DFT results

At the HSE06 level, Nb at the Hf position complexed with In at the Hf position in monoclinic hafnium oxide (space group #14) (charge -1, spin 1/2, about C1 symmetry, nucleus: Hf with 7 O at 2.05 to 2.25 Å, 3.4 Å from the atom with the most spin) (remark: hardly checked against measurements for such a metal; the isotropic part lacks core polarization) shows an A_iso(¹⁷⁷Hf) of 5.49 MHz and a ¹⁷⁷Hf anisotropic hyperfine parameter b (A∥ = a + 2b) of 0.52 MHz.